- Cmce CoGe2(110) on P6/mmm Li3N(10-10): r2SCAN+rVV10 with HSE06 band edges (remark: this method failed a lab check: a barrier's change between two metals on one substrate) Schottky barrier Φ_n 0.735 eV, Schottky barrier Φ_p 1.27 eV
- β′-NbRu (110)/hexagonal Nb3Te4 (10-10) interface: r2SCAN+rVV10 work per unit area to separate the interface into two free surfaces 2.40 J/m², closest atomic contact across the interface 2.44 Å, Φ(NbRu) − Φ(Nb3Te4) -0.225 eV